Calculated properties

formula  space group  theory  result
Fe2Ge2O7  C2/m, #12  r²SCAN  ΔEf -1.7 eV per atom
Sr4N2BrF  R-3m, #166  r²SCAN  atomic volume 22 A^3/atom